Computed values

Task: estimate the PBEsol result for TiBi [P2₁3] (in the ZrBi lattice).
Answer: density of states within about 0.2 eV of the Fermi energy 0.762 states/eV per atom, Hill shear modulus 24.49 GPa, E_VRH 63.57 GPa, C11 100.6 GPa, C12 28.25 GPa and C44 18.78 GPa

Task: estimate the HSE06 result for Mo₂CrTaN₄ [P3̄m1] (in the Mo₂CrRuN₄ lattice).
Answer: calculated E_gap 0.00 eV